First-principles data

| compound | case | functional | remark | result |
|---|---|---|---|---|
| α-cristobalite SiO$_2$(101) slab with single (Q3) silanols at a coverage of 4.9 nm⁻² | C atom (in C3H8AlO2; bonded to H, O and 2 C) of the adsorbed product of the step O-AlMe(OiPr)* + H2O → O-Al(OH)(OiPr)* + CH4 (earlier: AlMe2(OiPr) monomer binds at O-H and loses Me as CH4), adsorbate coverage of 0.61 per nm² | r²SCAN ΔSCF on r²SCAN+rVV10 geometries | its lab check passed, but had no case like this; the product may have lower forms | BE(C 1s) relative to E$_{vac}$ of the surface prior to adsorption (single-line experimental calibration) 291.72 eV |
| bare Ru(0001) | C atom (in C13H17HfO; bonded to 3 H and O) of reacted Hf(MeCp)2Me(OMe) (split into C13H17HfO (on Ru) and CH3 (on Ru)), coverage 0.63 per nm² | RPBE ΔSCF on r²SCAN+rVV10 geometries | its lab check passed, but had no case like this; other products may be lower | C 1s core-electron binding energy (CEBE) from E$_F$ on a scale anchored to one measured line 286.12 eV |
| clean Mo(110) surface | C atom (bonded to H and 2 C, and to Mo of the surface; C-C 1.43 to 1.45 Å, C-surface Mo 2.20 Å; one of 2 alike) of intact adsorbed pyridine, adsorbate coverage of 0.89 per nm² | r²SCAN ΔSCF on r²SCAN+rVV10 geometries | its lab check passed, but had no case like this | C 1s core-electron binding energy (CEBE) from E$_F$ on a scale anchored to one measured line 283.98 eV |